DFT results

With rev-vdW-DF2, we obtain for the reaction SiCl2F* → SiCl2* + F* on Ru/Si-terminated CsCl-type RuSi(110) a F-Si distance in the transition state (breaking bond) of 2.80 Å, a magnitude of the transition state's imaginary frequency (rigid slab) of 18 cm-1, a net Bader charge on the adsorbate in the transition state of -0.60 e and a zero-point correction to the forward barrier of -0.02 eV.